{"compound": "Ti at the Σ = 17 (410)[001] symmetric tilt boundary in face-centered cubic Cu", "system": "solute in place of Cu, solute density per area 1.26 nm⁻²", "method": "LDA + Landauer transport", "remark": "the same calculation in r2SCAN missed its lab check on pure metals' clean boundaries; what a magnetic solute adds depends strongly on the functional; the functionals differ on the solute's moment; may not be converged; its magnetic state is unsure", "spin-up channel area-specific resistance [fΩ m²]": 0.587, "spin-down channel area-specific resistance [fΩ m²]": 0.587}